Computed values

threefold-coordinated Si atom (O_3≡Si•) near the interface of SiO2 on Si(110) (model 2), 3.5 Å into the amorphous SiO2 from interface 1, total charge 0, reaction: Si• + H2 → Si-H + H | HISS + transition-state theory with a kT/h prefactor (remark: one path at one site in one model; the same calculation in HSE06 missed its lab check) | lg(kf/s⁻¹), ZPE-corrected, at 125 °C 6.2 | lg(kf/s⁻¹), ZPE-corrected, at 400 °C 9.1 | log10(k_reverse [s⁻¹]) at 125 °C, incl. ZPE 9.2 | log10(k_reverse [s⁻¹]) at 400 °C, incl. ZPE 11.0
an O vacancy near the interface of amorphous SiO2 on amorphous InGaZnO4, 2.2 Å into the amorphous InGaZnO4 from interface 1, total charge 0, reaction: the O vacancy + H2 → 2 H on its cations | r²SCAN+rVV10 + transition-state theory with a kT/h prefactor (remark: one path at one site in one model; may include a change elsewhere in the stack; not checked against measurements) | lg(kf/s⁻¹), ZPE-corrected, at 125 °C 5.3 | lg(kf/s⁻¹), ZPE-corrected, at 400 °C 8.7 | log10(k_reverse [s⁻¹]) at 125 °C, incl. ZPE 4.5 | log10(k_reverse [s⁻¹]) at 400 °C, incl. ZPE 8.2